Simulation summary

Crystal  Space group  System  Functional  Remark  Result
rutile GeO2  -  As–vacancy defect pair (As_Ge–Va_Ge), lowest-energy configuration for each charge state  DD-r²SCAN  not checked against measurements  defect relaxation volume in charge state -2 at EF = E_VBM 4.3 Å3; relaxation volume in charge state -2 with the Fermi level at the conduction band minimum -12.4 Å3
Al2Y  Fd-3m  off-center Cl on Al's site  r²SCAN  -  relaxation volume in a 192-site supercell 10.4 Å3; minimum interatomic distance between the defect atom and Al 2.49 angstrom; off-centre displacement of the Cl defect atom from its site 0.89 angstrom; QTAIM charge of the Cl defect atom -1.05 e
Al  Fm-3m, No. 225  single vacancy (Va_Al), ground-state configuration along the migration path  r²SCAN  the same calculation in PBEsol missed its lab check  relaxation volume ΔV_rel -4.2 Å3
α-Al2O3  R-3c, No. 167  Co at an interstitial site (Co_i), lowest-energy configuration for each charge state  DD-r²SCAN  not checked against measurements  defect relaxation volume in charge state +2 at EF = E_VBM 12.0 Å3; relaxation volume in charge state +2 with the Fermi level at the conduction band minimum 28.1 Å3
InGaZnO4  P2/m, No. 10  vanadium substituting for Ga, ordered cation sublattice, most stable configuration taken separately for each charge state  HSE  not checked against measurements  defect relaxation volume in charge state +1 at EF = E_VBM 2.6 Å3; relaxation volume in charge state +1 with the Fermi level at the conduction band minimum 6.3 Å3
Cu2Al3  P-3m1  Al on Cu's site  r²SCAN  -  relaxation volume in a 135-site supercell 9.0 Å3
monoclinic HfO2  -  N–vacancy defect pair (N_O–Va_O), ground-state configuration along the migration path  GGA-PBEsol  a rival form or path lies close; not checked against measurements  defect relaxation volume in charge state -1 at EF = E_VBM 1.7 Å3; relaxation volume in charge state -1 with the Fermi level at the conduction band minimum 0.2 Å3
diamond cubic Si  -  Al–O defect pair (Al_Si–O_i), lowest-energy configuration for each charge state  DD-r²SCAN  -  defect relaxation volume in charge state +1 at EF = E_VBM 8.7 Å3; relaxation volume in charge state +1 with the Fermi level at the conduction band minimum 6.0 Å3; lowest (most negative or least positive) strain derivative of the formation energy among defect orientations, (001) biaxial tension, charge state +1, Fermi level at the valence band maximum -142 meV/%; maximum dE_f/dε over defect orientations for biaxial tensile strain in the (001) plane, q = +1, EF at the VBM 80 meV/%; strain derivative of the defect formation energy for uniaxial stress along [110] (tensile strain positive), charge state +1, EF at the VBM, minimum over defect orientations -71 meV/%; max. dE_f/dε over orientations (uniaxial stress ∥ [110], tensile ε > 0, q = +1, EF = E_VBM) 146 meV/%
4H-SiC  P6_3mc, No. 186  S–vacancy defect pair (S_Si–Va_Si), ground-state configuration along the migration path  GGA-PBEsol  a rival form or path lies close; not checked against measurements  defect relaxation volume in charge state -2 at EF = E_VBM -2.3 Å3; relaxation volume in charge state -2 with the Fermi level at the conduction band minimum -2.6 Å3
PdSi  Pnma  interstitial N  r²SCAN  -  relaxation volume in a 192-site supercell 10.3 Å3; minimum interatomic distance between the defect atom and Si 1.73 angstrom; QTAIM charge of the N defect atom -2.29 e
wurtzite AlN  P63mc  vacancy of N next to interstitial H, in its lowest form at each charge  DD-r²SCAN  not checked against measurements  relaxation volume ΔV_rel of the 0 charge state 1.7 Å3; rate of change of formation energy with (001) in-plane biaxial tensile strain at charge 0 -21 meV/%; strain sensitivity of the defect formation energy under [100] uniaxial tensile stress, signed minimum over orientations (q = 0) -15 meV/%; strain derivative of the defect formation energy for uniaxial stress along [100] (tensile strain positive), charge state 0, maximum over defect orientations -4 meV/%
rhombohedral LaAlO3  -  N–vacancy defect pair (N_O–Va_O), ground-state configuration along the migration path  HSE  rough, as the host's stress is far from linear; a rival form or path lies close; not checked against measurements  defect relaxation volume in charge state +1 at EF = E_VBM 1.6 Å3; relaxation volume in charge state +1 with the Fermi level at the conduction band minimum 0.1 Å3
zinc-blende GaP  F-43m  Ge on P's site, in its lowest form at each charge  r²SCAN  not checked against measurements  relaxation volume ΔV_rel of the 0 charge state 5.9 Å3; rate of change of formation energy with (001) in-plane biaxial tensile strain at charge 0 -37 meV/%; strain sensitivity of the defect formation energy under [110] uniaxial tensile stress, signed minimum over orientations (q = 0) -40 meV/%; strain derivative of the defect formation energy for uniaxial stress along [110] (tensile strain positive), charge state 0, maximum over defect orientations 3 meV/%
RuAl  Pm-3m, No. 221  O at an interstitial site (O_i), ground-state configuration, O adjacent to 2 Al and 4 Ru  r²SCAN  rough, from a coarse k-mesh  relaxation volume ΔV_rel 7.8 Å3
Mo3Al  Pm-3n, No. 223  Mg substituting for Al (Mg_Al)  r²SCAN  -  relaxation volume in a 216-site supercell 2.2 Å3; minimum interatomic distance between the defect atom and Mo 2.79 angstrom; QTAIM charge of the Mg defect atom 1.55 e
body-centered cubic Mo  -  substitutional Y (Y_Mo)  RPBE  the same calculation in PBEsol missed its lab check  relaxation volume ΔV_rel 8.1 Å3; slope of the defect formation energy versus biaxial strain in the (110) plane (tensile positive) -141 meV/%; strain derivative of the defect formation energy under uniaxial tension along [100] -63 meV/%
HfZrO4  Pc, No. 7  Ag substituting for Hf (Ag_Hf), ordered alloy, lowest-energy configuration for each charge state  r²SCAN  not checked against measurements  defect relaxation volume in charge state -3 at EF = E_VBM 12.8 Å3; relaxation volume in charge state -3 with the Fermi level at the conduction band minimum 6.5 Å3; biaxial strain coefficient of the formation energy ((001) plane, tensile strain positive) in charge state -3, Fermi energy at the valence-band maximum -178 meV/%; first derivative of the defect formation energy with respect to tensile strain, [100] uniaxial stress, q = -3, Fermi level pinned at the top of the valence band -4 meV/%
rock-salt TiC  Fm-3m, No. 225  vacant C site (Va_C)  GGA-PBEsol  not checked against measurements  relaxation volume ΔV_rel 0.6 Å3; slope of the defect formation energy versus biaxial strain in the (001) plane (tensile positive) -16 meV/%; strain derivative of the defect formation energy under uniaxial tension along [100] -7 meV/%
β-Ga2O3  C2/m, No. 12  Cr substituting for Ga (Cr_Ga), lowest-energy configuration for each charge state  HSE  not checked against measurements  relaxation volume ΔV_rel of the 0 charge state 0.1 Å3
InAs  F-43m, No. 216  Bi_As at the (111) intrinsic stacking fault, q = 0  r²SCAN (VASP)  -  relaxation volume at a bulk-like site far from the fault plane 16.5 Å3
Ru2Al3  I4/mmm, No. 139  migration of the N interstitial, highest-energy transition state of (001) in-plane migration, N with 3 Al and 1 Ru neighbors  r²SCAN  rough, from a coarse k-mesh  relaxation volume ΔV_rel 9.6 Å3
monoclinic ZrO2  -  S substituting for O (S_O), lowest-energy configuration for each charge state  DD-r²SCAN  not checked against measurements  relaxation volume ΔV_rel of the 0 charge state 1.1 Å3; rate of change of formation energy with (001) in-plane biaxial tensile strain at charge 0 -284 meV/%; ∂E_form/∂ε for [100] uniaxial loading with free lateral relaxation, tensile strain positive, charge 0 13 meV/%
cubic In2O3  -  Br substituting for O (Br_O), lowest-energy configuration for each charge state  DD-r²SCAN  not checked against measurements  defect relaxation volume in charge state +3 at EF = E_VBM 19.8 Å3; relaxation volume in charge state +3 with the Fermi level at the conduction band minimum 36.9 Å3; lowest (most negative or least positive) strain derivative of the formation energy among defect orientations, (001) biaxial tension, charge state +3, Fermi level at the valence band maximum -279 meV/%; maximum dE_f/dε over defect orientations for biaxial tensile strain in the (001) plane, q = +3, EF at the VBM -152 meV/%; strain derivative of the defect formation energy for uniaxial stress along [110] (tensile strain positive), charge state +3, EF at the VBM, minimum over defect orientations -102 meV/%; max. dE_f/dε over orientations (uniaxial stress ∥ [110], tensile ε > 0, q = +3, EF = E_VBM) -25 meV/%
Al3Sc  Pm-3m  interstitial Al, in an open site, not as a dumbbell, lowest such form found  r²SCAN  -  relaxation volume in a 108-site supercell 25.9 Å3
cubic diamond (C)  -  substitutional Os (Os_C), lowest-energy configuration for each charge state  r²SCAN  -  relaxation volume ΔV_rel of the 0 charge state 14.1 Å3; rate of change of formation energy with (001) in-plane biaxial tensile strain at charge 0 -707 meV/%; ∂E_form/∂ε for [110] uniaxial loading with free lateral relaxation, tensile strain positive, charge 0 -349 meV/%
IrAl  Pm-3m, No. 221  oxygen trapped by the iridium vacancy, O coordinated by 4 Al and 1 Ir  r²SCAN  the real crystal is probably full of vacancies, unlike this ideal one; rough, from a coarse k-mesh  relaxation volume ΔV_rel -2.5 Å3
anatase TiO2  -  Mn at an interstitial site (Mn_i), ground-state configuration along the migration path  GGA-PBEsol  not checked against measurements  defect relaxation volume in charge state +3 at EF = E_VBM 10.3 Å3; relaxation volume in charge state +3 with the Fermi level at the conduction band minimum 6.7 Å3
cubic BAs  F-43m, No. 216  antisite As on the B sublattice (As_B), lowest-energy configuration for each charge state  HSE  not checked against measurements  defect relaxation volume in charge state +2 at EF = E_VBM 17.1 Å3; relaxation volume in charge state +2 with the Fermi level at the conduction band minimum 15.0 Å3; biaxial strain coefficient of the formation energy ((001) plane, tensile strain positive) in charge state +2, Fermi energy at the valence-band maximum -237 meV/%; first derivative of the defect formation energy with respect to tensile strain, [110] uniaxial stress, q = +2, Fermi level pinned at the top of the valence band -116 meV/%
Al2Lu  Fd-3m, No. 227  Lu self-interstitial (Lu_i), lowest-energy non-dumbbell interstitial found, in an open site  r²SCAN  -  relaxation volume in a 96-site supercell 32.7 Å3; Bader charge on the interstitial Lu atom 0.26 e
hcp Ru  P63/mmc  Cu on Ru's site next to a vacancy of Ru, in the lowest form on its migration path  RPBE  the same calculation in PBEsol missed its lab check  relaxation volume ΔV_rel -4.7 Å3
zinc-blende SiGe  -  Zn at an interstitial site (Zn_i), ordered alloy, lowest-energy configuration for each charge state  r²SCAN  not checked against measurements  relaxation volume ΔV_rel of the 0 charge state 13.2 Å3; rate of change of formation energy with (001) in-plane biaxial tensile strain at charge 0 -90 meV/%; ∂E_form/∂ε for [110] uniaxial loading with free lateral relaxation, tensile strain positive, charge 0 -44 meV/%
α-MoSi2  -  Re substituting for Mo (Re_Mo)  r²SCAN  not checked against measurements  relaxation volume ΔV_rel -1.6 Å3; slope of the defect formation energy versus biaxial strain in the (001) plane (tensile positive) 2 meV/%; strain derivative of the defect formation energy under uniaxial tension along [100] 1 meV/%